Nb4C3N (P-6m2, No. 187) was studied in MACE-MPA-0 (machine-learned potential), where its C44 equals 50.40 GPa and its Hill-averaged Poisson ratio equals 0.371.
ordered SnS1.25Se0.75 (R3m, No. 160) was studied in MACE-MPA-0 (machine-learned potential), where its C44 equals 20.12 GPa and its Hill-averaged Poisson ratio equals 0.233.
Within PBE+D3(BJ), 1T-HfSe2 is found to have a C44 of 14.15 GPa.
Within PET-OMAD-S (machine-learned potential), ordered Ga0.5Al0.5As0.5Sb0.5 (R3m, No. 160) is found to have a C44 of 28.13 GPa, a Hill-averaged Poisson ratio of 0.264, an empirical Vickers hardness estimate of 4.588 GPa, a longitudinal sound speed in the polycrystalline material of 4.494 km s⁻¹, a speed of sound (shear waves, polycrystal) of 2.544 km s⁻¹ and a Θ_D (elastic) of 284.5 K.
Within SevenNet-0 (machine-learned potential), Mg2CdZnO4 (R-3m) is found to have a C44 of 48.17 GPa, a Hill-averaged Poisson ratio of 0.332, a longitudinal sound speed in the polycrystalline material of 6.432 km s⁻¹, a speed of sound (shear waves, polycrystal) of 3.228 km s⁻¹ and a Θ_D (elastic) of 487.9 K.
Within MACE-MPA-0 (machine-learned potential), ordered Cd0.4Hg0.2Zn0.4S (R3m, No. 160) is found to have a C44 of 15.52 GPa, a Hill-averaged Poisson ratio of 0.347, a longitudinal sound speed in the polycrystalline material of 4.010 km s⁻¹, a speed of sound (shear waves, polycrystal) of 1.943 km s⁻¹ and a Θ_D (elastic) of 225.5 K.
CoAgCu (I4mm, No. 107) was studied in EAM (force field), where its C44 equals 63.75 GPa, its Hill-averaged Poisson ratio equals 0.362, its longitudinal sound speed in the polycrystalline material equals 4.437 km s⁻¹, its speed of sound (shear waves, polycrystal) equals 2.062 km s⁻¹ and its Θ_D (elastic) equals 289.1 K.
K5Ba2Sb3 (I4/mmm, No. 139) was studied in DFT (PBEsol), where its C44 equals 8.74 GPa and its Γ-point frequency of the computational cell's topmost phonon branch equals 128.8 cm⁻¹.